DFT results

Within r²SCAN+rVV10, Fm-3m PbS(100) on F-43m GaP(110) is found to have a W_sep of 0.444 J/m^2, a shortest interfacial contact distance of 2.33 Å and an interface dipole of -0.690 eV. Within r²SCAN, ε-Au3In is found to have a compression modulus of 127 GPa. AgI(110) on a GaAs(110) substrate was studied in r²SCAN+rVV10, where its W_sep equals 0.515 J/m^2, its shortest interfacial contact distance equals 2.51 Å and its interface dipole equals 0.448 eV. Within r²SCAN+rVV10, Al(100) on an Ag2ZnSiO4(010) substrate is found to have a shortest interfacial contact distance of 1.82 Å and an interface dipole of -0.559 eV.